First-principles data

Compound, Symmetry, System, Theory, Remark, Result, expt.
strontium tungstate, P2/c, -, GGA-PBEsol, -, cell parameter a 5.369 Å; cell parameter along the b axis 5.782 Å; c 5.332 Å; ρ_calc 6.754 g cm⁻³; mean nearest-neighbor separation 1.932 Å; β (conventional cell) 94.85 degrees, "SrWO4 (tetragonal, I41/a): density = 6.372 g/cm³ (X-ray)"
TaMo₂ReSe₈, Pmm2, -, r²SCAN+rVV10, -, cell parameter a 3.366 Å; cell parameter along the b axis 12.71 Å; c 5.785 Å, -
VCr₃, Cmcm, "(0 0 1)-oriented surface, 4.0 Å film", r²SCAN, -, E_vac − E_F 4.67 eV, -
Ru₂NiGa₃, P4/mmm, -, PBEsol+DMFT, -, highest long-lived on-site d-electron moment in the paramagnetic (PM) phase 0.108 μB; max. instantaneous d moment 1.436 μB; quasiparticle mass enhancement 1/Z 1.189, -
Ba₆Sc₃AlO₁₂, Amm2, -, rigid-ion Morse (force field), -, bulk modulus B_0 97 GPa, -
Pb₃S₂Te, P1̄, "iodine on the tellurium site (I_Te), 1 in 4", HSE, doubtful: it includes the strain energy of another functional's geometry, ΔE_sub 0.36 eV, -
Zr₃TiNb₂Sn₂Pb, Amm2, -, PET-OMat-S (machine-learned potential), -, bulk modulus B_0 119 GPa, -
Rb₂LiAlH₆, Fm3̄m, "(1 1 0)-oriented surface, 5.6 Å film", GGA-PBEsol, -, ionization energy 4.12 eV, -
PdSnSe4, P2/m, -, rVV10, -, density of states N(E) averaged over approximately E_F ± 0.2 eV 0.262 states/eV per atom; G_Hill 21.88 GPa; E_VRH 57.33 GPa; Poisson's ratio (Voigt–Reuss–Hill average) 0.310, -
Co₄Pt₅Cu, P4/mmm, -, EAM (force field), -, mean atomic volume 12.9 Å³/atom, -
Sr₂AuGe₃, Fmmm, -, OFR2, -, density of states N(E) averaged over approximately E_F ± 0.4 eV 0.244 states/eV per atom, -
MgZn₅SeTe₅, P3m1, "gold on the magnesium site (Au_Mg), 1 in 4", GGA-PBEsol, -, ΔE_sub 2.94 eV, -
AuAg, P3̄m1, "neutral silver vacancy (V_Ag), 36-atom cell", GGA-PBEsol, doubtful, density of states N(E) averaged over approximately E_F ± 0.4 eV 0.337 states/eV per atom, -
La₃Ag₃In, P1̄, -, SevenNet-0 (machine-learned potential), -, bulk modulus B_0 50 GPa, -
MoIr₈, I4/mmm, "(1 0 0)-oriented surface, 8.1 Å film", SG4, doubtful: it includes the strain energy of another functional's geometry, surface energy γ 3.51 J/m2, -
manganese aluminum, P4/mmm, "(1 0 1)-oriented surface, 12.8 Å film", HISS, -, density of states N(E) averaged over approximately E_F ± 0.2 eV 0.292 states/eV per atom; spin polarization ratio near the Fermi energy -13.49 %; largest on-site spin moment 4.045 μB, -
Ba3O, Cmme, "(110) surface, 9.0 Å film", HSE, -, density of states N(E) averaged over approximately E_F ± 0.2 eV 0.848 states/eV per atom, -
NbRuNiAl, I4̄m2, "neutral ruthenium on the niobium site (Ru_Nb), 32-atom cell, from the pure elements", r²SCAN+rVV10, -, E_f 0.86 eV, -
ZrSiGe, Pm, -, DFT-LDA, doubtful: it includes the strain energy of another functional's geometry, ZrSi₂–ZrGe₂ mixing energy (Cmcm endmembers as reference) 15.85 meV/atom, -
GdTlS₂, R3̄m, "phosphorus on the sulfur site (P_S), 25% P", HSE, doubtful, net spin magnetic moment per cell 14.56 μB; largest on-site spin moment 6.901 μB, -
In5AlN2As4, P3m1, "neutral In vacancy (site 4 of 5), 36-atom cell, from the pure elements", PET-OMAD-S (machine-learned potential), -, E_f 1.56 eV, -
PdCo₇Si₂Ge₂, Pm, "neutral silicon on the germanium site (Si_Ge) (site 1 of 2), 24-atom cell, from the pure elements", GGA-PBEsol, -, E_f -0.90 eV, -
L10 NiFe, P4/mmm, -, PBEsol+DMFT, -, highest long-lived on-site d-electron moment in the paramagnetic (PM) phase 2.232 μB; max. instantaneous d moment 2.585 μB, -
Ga₃Al₃AsSb₅, Pm, "neutral antimony vacancy (V_Sb) (site 5 of 5), 24-atom cell", HSE, -, calculated occupied-unoccupied gap 0.000 eV, -